Computed values

1. aminated (001) surface of monoclinic HfO2 with bridging NH2 and OH densities of 3.8 and 3.8 nm⁻², respectively, reaction N-H* + MoO2Cl2 → N-MoO2Cl* + HCl, surface cell area 1.06 nm², p = 10 Pa: transition-state theory on optB88-vdW//r2SCAN+rVV10 (remark: r2SCAN+rVV10 missed its lab check on sticking probabilities; a higher saddle may lie on the way; the slab has a lower form) log10 of the net rate per site in s⁻¹, ignoring competing reactions (150 °C) 0.8, log10 of the net rate per site in s⁻¹, ignoring competing reactions (250 °C) 3.0, log10 of the net rate per site in s⁻¹, ignoring competing reactions (350 °C) 3.4, log10 of the net rate per site in s⁻¹, ignoring competing reactions (450 °C) 2.8
2. clean Cu(111), reaction Hf(NMe2)4 → C8H23HfN4* + H* (by C-H scission; Hf(NMe2)4 = tetrakis(dimethylamido)hafnium) at a full inhibitor layer of isopropanol (bound by iPrOH → C3H7O* + ½ H2; 3.4 per nm²), surface cell area 1.48 nm², p = 10 Pa: transition-state theory on r2SCAN+rVV10 (remark: not checked against measurements; assumes that the H is carried off; with estimated vibrations) log10 of the net rate per site in s⁻¹, ignoring competing reactions (150 °C) -13.2, log10 of the net rate per site in s⁻¹, ignoring competing reactions (250 °C) -11.7, log10 of the net rate per site in s⁻¹, ignoring competing reactions (350 °C) -10.7
3. bare Ru(0001), reaction Si(OH)(OtBu)3 → C12H27O4Si* + H* (by O-H scission; Si(OH)(OtBu)3 = tris(tert-butoxy)(hydroxy)silane) at a full inhibitor layer of (dimethylamino)trimethylsilane (bound by SiMe3(NMe2) → SiC5H14N* + ½ H2; 1.9 per nm²), less one molecule per cell,, 1.57 nm² cell, gas at 10 Pa: transition-state theory on rev-vdW-DF2//r2SCAN+rVV10 (remark: not checked against measurements; an unconfirmed saddle; assumes that the H is carried off; with estimated vibrations) log10 of the net rate per site in s⁻¹, ignoring competing reactions (150 °C) 4.2, log10 of the net rate per site in s⁻¹, ignoring competing reactions (250 °C) 4.0, log10 of the net rate per site in s⁻¹, ignoring competing reactions (350 °C) 3.5
4. bare Ir(111), reaction Ru(tmm)(CO)3 → C7H5O3Ru* + H* (by C-H scission; Ru(tmm)(CO)3 = tricarbonyl(trimethylenemethane)ruthenium) at a full inhibitor layer of (dimethylamino)trimethylsilane (bound by SiMe3(NMe2) → SiC5H14N* + ½ H2; 1.9 per nm²), less one molecule per cell,, 1.59 nm² cell, gas at 10 Pa: transition-state theory on r2SCAN+rVV10 (remark: not checked against measurements; other bonds change too; with estimated vibrations) log10 of the net rate per site in s⁻¹, ignoring competing reactions (150 °C) 4.2, log10 of the net rate per site in s⁻¹, ignoring competing reactions (250 °C) 4.2, log10 of the net rate per site in s⁻¹, ignoring competing reactions (350 °C) 4.1
5. bare a-Al2O3, reaction Ru(tmm)(CO)3 → Ru(tmm)(CO)2* + CO (Ru(tmm)(CO)3 = tricarbonyl(trimethylenemethane)ruthenium) at a full inhibitor layer of aniline (bound by aniline → C6H6N* + H*; 2.7 per nm²), surface cell area 1.11 nm², p = 10 Pa: transition-state theory on rev-vdW-DF2//r2SCAN+rVV10 (remark: not checked against measurements; an unconfirmed saddle; one patch of a glass that a learned potential made; with estimated vibrations) log10 of the net rate per site in s⁻¹, ignoring competing reactions (150 °C) -22.3, log10 of the net rate per site in s⁻¹, ignoring competing reactions (250 °C) -17.9, log10 of the net rate per site in s⁻¹, ignoring competing reactions (350 °C) -15.0
6. W-terminated WC(0001), bare, reaction MoO2Cl2 → MoO2Cl* + Cl* at a full inhibitor layer of aniline (bound by aniline → C6H6N* + ½ H2; 3.4 per nm²), less one molecule per cell,, surface cell area 0.88 nm², p = 10 Pa: transition-state theory on rev-vdW-DF2//r2SCAN+rVV10 (remark: not checked against measurements; an upper limit; the layer has a lower form; with estimated vibrations) log10 of the net rate per site in s⁻¹, ignoring competing reactions (250 °C) 4.2, log10 of the net rate per site in s⁻¹, ignoring competing reactions (400 °C) 4.2, log10 of the net rate per site in s⁻¹, ignoring competing reactions (550 °C) 4.1
7. hydroxylated hexagonal La2O3(0001), with 10.0 OH per nm², reaction O-H* + MoCl5 → O-MoCl4* + HCl at a full inhibitor layer of aniline (bound by aniline + OH* → C6H6N* + H2O; 3.3 per nm²), 1.20 nm² cell, gas at 10 Pa: transition-state theory on r2SCAN+rVV10 (remark: not checked against measurements; a surface atom is drawn up, over an unknown barrier; from a constrained structure, not a true saddle; other bonds change too; the adsorbed precursor is ionized, so this holds only at about one per cell; the reference layer relaxed to a lower form; the slab has a lower form; the surface has many forms, and lower ones may exist; the true top may be higher; with estimated vibrations) log10 of the net rate per site in s⁻¹, ignoring competing reactions (250 °C) -3.2, log10 of the net rate per site in s⁻¹, ignoring competing reactions (400 °C) -2.8, log10 of the net rate per site in s⁻¹, ignoring competing reactions (550 °C) -2.6
8. a-SiO2 (4.1 OH/nm²), reaction Mo(PhEt)2 → Mo(PhEt)* + PhEt (Mo(PhEt)2 = bis(ethylbenzene)molybdenum), surface cell area 1.45 nm², p = 10 Pa: transition-state theory on optB88-vdW//r2SCAN+rVV10 (remark: r2SCAN+rVV10 missed its lab check on sticking probabilities; a lower path may exist; from a constrained structure, not a true saddle; one patch of a glass that a learned potential made; the slab has a lower form; with estimated vibrations) log10 of the net rate per site in s⁻¹, ignoring competing reactions (150 °C) -14.1, log10 of the net rate per site in s⁻¹, ignoring competing reactions (250 °C) -10.7
9. clean TiN (100) facet, reaction [C11H19O2]* + Ru(EtCp)2 → EtCp* + [C11H19O2]Ru(EtCp)* (Ru(EtCp)2 = bis(ethylcyclopentadienyl)ruthenium) at a full inhibitor layer of 2,2,6,6-tetramethyl-3,5-heptanedione (enol) (bound by Hthd → C11H19O2* + ½ H2; 1.7 per nm²), surface cell area 1.78 nm², p = 10 Pa: transition-state theory on rev-vdW-DF2//r2SCAN+rVV10 (remark: not checked against measurements; from a constrained structure, not a true saddle; its electronic state is in doubt; the final products' energy is unknown; with estimated vibrations) log10 of the net rate per site in s⁻¹, ignoring competing reactions (150 °C) -70.3, log10 of the net rate per site in s⁻¹, ignoring competing reactions (250 °C) -57.1, log10 of the net rate per site in s⁻¹, ignoring competing reactions (350 °C) -48.0
10. (NH2 + H)/Si(100)-(2×1) (1 NH2 and 1 H per dimer, all NH2 on the same side of the row), reaction N-H* + MoO2Cl2 → N-MoO2Cl* + HCl at a full inhibitor layer of butanethiol (bound by BuSH + NH2* → C4H9S* + NH3; 3.4 per nm²), less one molecule per cell,, surface cell area 1.18 nm², p = 10 Pa: transition-state theory on optB88-vdW//r2SCAN+rVV10 (remark: not checked against measurements; an unconfirmed saddle; with estimated vibrations) log10 of the net rate per site in s⁻¹, ignoring competing reactions (250 °C) -0.7, log10 of the net rate per site in s⁻¹, ignoring competing reactions (400 °C) -0.6, log10 of the net rate per site in s⁻¹, ignoring competing reactions (550 °C) -0.7
11. amorphous Si3N4 with 4.3 NH2 and 4.3 NH per nm², carrying the product of N-H* + Ru(EtCp)(NC4H4) → N-Ru(EtCp)* + pyrrole, reaction Ru(EtCp)* + H2 → RuH(EtCp)* + H* (with that H on an atom that held the fragment), surface cell area 1.16 nm², p = 10 Pa: transition-state theory on optB88-vdW//r2SCAN+rVV10 (remark: not checked against measurements; a higher saddle may lie on the way; a lower path may exist; its edge-sharing tetrahedra may be unusually reactive; one patch of a glass that a learned potential made; the precursor's own reaction is doubtful; the product can fall back, so it assumes a further step that takes 1 s; the slab has a lower form) log10 of the net rate per site in s⁻¹, ignoring competing reactions (150 °C) -11.4, log10 of the net rate per site in s⁻¹, ignoring competing reactions (250 °C) -11.3, log10 of the net rate per site in s⁻¹, ignoring competing reactions (350 °C) -11.2, log10 of the net rate per site in s⁻¹, ignoring competing reactions (450 °C) -11.2
12. amorphous MoO3 slab with a surface OH density of 4.1 per nm², modeling the native oxide on molybdenum, reaction [C2H3O2]* + MoCl5 → Cl* + [C2H3O2]MoCl4* at a full inhibitor layer of acetic acid (bound by AcOH + OH* → C2H3O2* + H2O; 4.1 per nm²), surface cell area 1.46 nm², p = 10 Pa: transition-state theory on r2SCAN+rVV10 (remark: not checked against measurements; a structure isn't fully relaxed; from a constrained structure, not a true saddle; one patch of a glass that a learned potential made; the product can fall back, so it assumes a further step that takes 1 s; the reference layer relaxed to a lower form; with estimated vibrations) log10 of the net rate per site in s⁻¹, ignoring competing reactions (250 °C) -4.2, log10 of the net rate per site in s⁻¹, ignoring competing reactions (400 °C) -6.3, log10 of the net rate per site in s⁻¹, ignoring competing reactions (550 °C) -7.6